{"compound": "scandium diffusing through bulk aluminum", "method": "r2SCAN", "remark": "this method missed its lab check", "relative energy of substitutional Sc, referenced to the most stable Sc state there [eV]": 0.00, "relative stability of the Sc_Al–V_Al pair (energy above the most stable Sc state there) [eV]": 0.65}